DFT results

Q: What does r2SCAN+rVV10 give for chalcopyrite LiInTe2 (space group I-42d)?
A: The ρ is 4.79 g/cm³, the energy relative to the most stable decomposition products is -31 meV/atom and the energy of cohesion is 3.07 eV atom⁻¹.
When LiInTe2 (I-42d) is measured, the density is 4.87 g/cm³ (tetragonal).

Task: estimate the r2SCAN result for Mg3Ru2 (space group P4132).
Answer: ρ 5.54 g/cm³, energy relative to the most stable decomposition products -136 meV/atom, energy of cohesion 3.68 eV atom⁻¹ and D(E_F) 0.36 per eV per atom

Task: estimate the r2SCAN result for RbCaPS4 (space group P2_1/m).
Answer: average volume per atom 26 Å³/atom

Task: estimate the r2SCAN result for Cr2Ir (space group Fd-3m).
Answer: average volume per atom 12 Å³/atom

Task: estimate the r2SCAN result for Ca2Cu7Al3 (space group P2/m).
Answer: formation energy -0.3 eV atom⁻¹

Q: What does r2SCAN+D4 give for LiBiGeTe3 (space group P3m1)?
A: The net spin moment is 0.0 Bohr magnetons per atom.

Q: What does r2SCAN+rVV10 give for ordered In0.5Al0.5Sb (space group P-4m2)?
A: The ρ is 5.04 g/cm³, the energy relative to the most stable decomposition products is 8 meV/atom and the energy of cohesion is 3.21 eV atom⁻¹.

Q: What does r2SCANh give for Rb2Lu4Cu4S9 (space group C2/m)?
A: The formation energy is -1.7 eV atom⁻¹.